Computed values

Crystal & Case & Functional & Remark & Ni 2p core-level binding energy shift relative to interstitial Ni in charge state 0 [eV] \\
\hline
Si & interstitial Ni paired with a substitutional B impurity ($\mathrm{Ni_{i}}$–$\mathrm{B_{Si}}$), charge -1, atom: Ni with 1 B at 2.02 Å and 6 Si at 2.37 to 2.48 Å, part of the defect & HSE06 ΔSCF on r2SCAN geometries & such values missed their lab check, which had only other elements; one k-point can split like atoms by about 0.3 eV & -0.63 \\